Calculated properties

At the DFT-PBEsol level, Sc4C2TeSe (space group R3m, no. 160) shows a formation energy of -0.55 eV per atom.